Simulation summary

AgCu9 (100) [#65] (d_slab = 3.6 Å) was studied in r2SCAN+SOC (remark: doubtful: it includes the strain energy of another functional's geometry), where its surface energy equals 1.60 J/m2.
Within DFT (r2SCAN), Ni6Ge2Si (10-10) [#189] (d_slab = 16.7 Å) (remark: doubtful: it includes the strain energy of another functional's geometry) is found to have a surface energy of 1.88 J/m2.
Within MEAM (force field), Mn5Fe2 (001) [#15] (d_slab = 6.2 Å) is found to have a surface energy of 1.83 J/m2.
TiNi2Si6 (10-10) [#164] (d_slab = 9.6 Å) was studied in HSEsol (remark: doubtful: it includes the strain energy of another functional's geometry), where its surface energy equals 1.71 J/m2.
Within DFT (PBEsol), Hf4ZnGa (101) [#124] (d_slab = 6.1 Å) is found to have a surface energy of 1.96 J/m2.
Within GAM, MgGa2GeO6 (100) [#15] (d_slab = 8.3 Å) (remark: doubtful: it includes the strain energy of another functional's geometry) is found to have a surface energy of 0.05 J/m2.
Within hybrid DFT (HSE06), the (010) surface of Bi2InS4I [C2/m] (9.8 Å film) is found to have a surface energy of 0.32 J/m2.
The (010) surface of AuNi3Sn3 [Cm] (8.0 Å film) was studied in r2SCAN+rVV10 (remark: doubtful: it includes the strain energy of another functional's geometry), where its surface energy equals 1.47 J/m2.
Na3LiWO5 (110) [#2] (d_slab = 8.7 Å) was studied in r2SCAN+D3(BJ), where its surface energy equals 0.73 J/m2.
Within DFT (r2SCAN), CaMgCu (100) [#129] (d_slab = 8.5 Å) is found to have a surface energy of 0.78 J/m2.
Within SevenNet-l3i5 (machine-learned potential), CeRuSn (001) [#12] (d_slab = 4.8 Å) is found to have a surface energy of 0.81 J/m2.
Within SevenNet-0 (machine-learned potential), Cs2K2CdP2 (11-20) [#166] (d_slab = 14.4 Å) is found to have a surface energy of 0.18 J/m2.